Computed values

SCAN+rVV10 run on Nb5Mn3 (space group P4/mmm) finished: reflectance at 589 nm = 63.97 %, n(589 nm) = 4.506, k at 589 nm = 4.439, n(193 nm) = 1.025, k at 193 nm = 3.003
SevenNet-0+D3(BJ) (machine-learned potential) run on Pb2AlTaO6 (space group Fm-3m) (remark: without LO-TO splitting) finished: highest-frequency Γ mode without LO–TO splitting = 837 cm⁻¹
PBEsol+DMFT run on iron antimonate (FeSbO4) (space group I4_1md), -2.4% biaxial strain in the (001) plane finished: maximum PM-phase persistent d-shell moment = 4.698 μ_B, largest instantaneous d-electron local moment = 4.726 μ_B
PBE0-1/3 run on NaCuSe (space group P63/mmc) finished: calculated min. direct gap = 2.449 eV
DFT (PBEsol) run on FeAu3F7 (iron gold fluoride) (space group Cmmm) finished: reflectance at 589 nm = 9.778 %, n(589 nm) = 1.884, k at 589 nm = 0.188, n(193 nm) = 1.776
PET-MAD-S 1.6 (machine-learned potential) run on Au3Ag2Zn (space group Cmmm) finished: E_f = -0.12 eV/atom
LAK run on NbW3SSe7 (space group P3m1) finished: N(E) within ~0.4 eV of EF = 0.216 states/eV per atom
MACE-MPA-0 (machine-learned potential) run on intermetallic Fe2Co7 (space group P-31m) finished: elastic stiffness constant C44 = 49.96 GPa, Poisson's ratio (Hill) = 0.336, polycrystalline longitudinal sound velocity = 5.132 km s⁻¹, polycrystalline shear wave velocity = 2.550 km s⁻¹, elastic-constant Debye temperature TD = 380.9 K
hybrid DFT (HSE06) run on Fe3Pd4 (space group R3) finished: calculated bandgap = 0.00 eV
r2SCAN+D3(BJ) run on Sr4GeSeBr2 (space group P2/m) finished: median of the optical transition energies = 2.861 eV
vdW-DF-cx run on HfTa3N4 (hafnium tantalum nitride) (space group C2/m) finished: E_f = -1.45 eV/atom
MS-PBEl run on intermetallic AuLi2 (space group I4_1/amd) finished: mean atomic volume = 15.3 Å^3/atom